MVS gives a (11-20) surface slab of Au2InSn (about 8 Å thick (on the ordered crystal's own axes), with Bi for the outermost In) a near-Fermi-level density of states (DOS, window half-width ≈ 0.2 eV) of 0.401 states/eV per atom.

HSE12 predicts that a neutral carbon vacancy defect (next to 4 Al) in Al4Ta2C5 (space group C2/m, monoclinic) (33-atom cell) has a near-Fermi-level density of states (DOS, window half-width ≈ 0.4 eV) of 0.097 states/eV per atom.

PBEsol gives a cobalt atom occupying a tantalum lattice site in tantalum tetratelluride (space group Cccm, orthorhombic) (1 in 8) a unit-cell parameter a of 9.176 Å, a cell length b of 9.204 Å, a lattice parameter c of 6.847 Å, an average of the 8 shortest interatomic distances from the doping site of 2.747 Å and a volumetric strain based on volume per atom of 0.677 %.

HSE06+D3 gives a sheet of SiSTe (space group P21/c) (2 layers) a calculated minimum direct energy gap of 2.964 eV.

SevenNet-0 (machine-learned potential) gives YTiF6 (001) (space group Fm-3m, cubic) (4.1 Å film) a surface energy γ of 0.61 J/m².

PET-OMat-S (machine-learned potential) predicts that AuIn2 (311) (space group Fm-3m, cubic) (5.9 Å film) has a surface energy γ of 0.62 J/m².

r²SCAN+SOC predicts that Ba3Pd2Ga2 (100) (space group Immm, orthorhombic) (6.5 Å film) has a work function φ of 2.60 eV.

MACE-MPA-0 (machine-learned potential) gives Ti2Ru3Al (space group P4/mmm) a cell volume per atom of 14.2 Å3/atom.

r2SCAN gives a neutral iron-on-ruthenium antisite defect (site 3 of 3) in Sc6Ru5Fe (space group Immm, orthorhombic) (24-atom cell, from the pure elements) (remark: doubtful) a defect formation energy of 1.01 eV.

r2SCAN gives FeCoNi2 (space group P-3m1, trigonal) a near-Fermi-level density of states (DOS, window half-width ≈ 0.4 eV) of 0.918 states/eV per atom, a spin polarization near the Fermi level of -68.16 % and a maximum site-projected spin moment of 2.878 μB.

r2SCAN gives lanthanum ytterbium oxide perovskite (100) (12.0 Å film) (remark: 4f levels left out) an EA of 1.85 eV.

GFN1-xTB (tight binding) predicts that I substituting for Br in Ag3Br2Cl2 (space group P-1) (1 in 10) has a near-Fermi-level density of states (DOS, window half-width ≈ 0.4 eV) of 0.384 states/eV per atom.

HISS predicts that Ba2La4As3N2 (101) (space group I4/mmm, tetragonal) (14.3 Å film) has a calculated energy band gap of 0.00 eV.

r2SCAN gives CaPdCuZn (space group R3m) a unit-cell parameter a of 4.288 Å and a lattice parameter c of 14.68 Å.

SevenNet-l3i5 (machine-learned potential) predicts that K2NaNbO4 (100) (space group I-4, tetragonal) (11.4 Å film) has a surface energy γ of 0.39 J/m².

SevenNet-l3i5 (machine-learned potential) predicts that a sodium atom occupying a gallium lattice site in wolframite-type gallium tantalate (space group P2/c, monoclinic) (1 in 4) has a substitution energy of 4.19 eV.

r2SCAN gives a sheet of MnTeMoO6 (space group P21212) (2 layers) (remark: not the ground state) an EA of 4.87 eV.

r2SCAN predicts that Ru3GaAl2 (space group Cmmm, orthorhombic) has a near-Fermi-level density of states (DOS, window half-width ≈ 0.4 eV) of 0.730 states/eV per atom.

HSE06 predicts that Y2Sc4As3Te3 (space group P-1, triclinic) has a near-Fermi-level density of states (DOS, window half-width ≈ 0.4 eV) of 0.359 states/eV per atom and a mixing energy relative to Sc2AsTe and Y2AsTe in the R-3m structure of 15.28 meV/atom.

vdW-DF-C09 gives an antimony atom occupying a tin lattice site in Ba2Ir2BSn2 (space group C2/m, monoclinic) (1 in 8) a near-Fermi-level density of states (DOS, window half-width ≈ 0.4 eV) of 0.427 states/eV per atom.

PBEsol+DMFT gives pentavanadium octasulfide (space group C2/m, monoclinic) a long-time d-shell moment in the paramagnet (maximum over sites) of 1.883 μB and a largest instantaneous d-shell moment m_inst of 2.357 μB.

HSEsol gives La4In3 (space group R-3, rhombohedral) a calculated energy band gap of 0.00 eV.

LDA predicts that an iridium atom occupying a rhodium lattice site (14-fold site) in Rh3Ga4 (space group R-3m, rhombohedral) (1 in 12) (remark: doubtful: it includes the strain energy of another functional's geometry) has a substitution energy of 0.60 eV.

PBEsol gives a (10-10) surface slab of LiTl2TiCl6 (about 12 Å thick (on the ordered crystal's own axes), with Br for the outermost Cl) an avg. NN distance rNN of 2.572 Å, a geometric thickness (center to center of the outermost atoms) of 10.21 Å and a minimum distance d_min from a substitution site to any atom in the rest of the slab of 2.535 Å.